Calculated properties

a-SiO2 with 4.1 Si-CH3 groups/nm², etch step (*O)2Si(CH3)2 + H2O(g) → (*O)Si(CH3)2(OH) + *OH (H2O breaking the Si-O back bond), cleavage of the 1.64 Å bond of the Si initially coordinated by O at 1.64 and 1.65 Å and C at 1.84 and 1.85 Å, cell area 1.45 nm²
functional: transition-state theory on HSE06-D3(BJ)//r²SCAN+rVV10 with a ωB97M-V cluster correction
remark: r2SCAN+rVV10 missed its lab check on barriers; a higher saddle may lie on the way; may include the release of crowding strain; one patch of a glass that a learned potential made; one site of one small amorphous model
decadic logarithm of the barrier-crossing frequency per vacant site in s⁻¹ from the gas at 1 Torr and 25 °C: -18.0
decadic logarithm of the barrier-crossing frequency per vacant site in s⁻¹ from the gas at 1 Torr and 250 °C: -9.3
decadic logarithm of the barrier-crossing frequency per vacant site in s⁻¹ from the gas at 1 Torr and 600 °C: -4.6
log10 of the rate constant in s⁻¹ for reaction from the adsorbed state at 25 °C: -14.3
log10 of the rate constant in s⁻¹ for reaction from the adsorbed state at 250 °C: -3.3
log10 of the rate constant in s⁻¹ for reaction from the adsorbed state at 600 °C: 2.6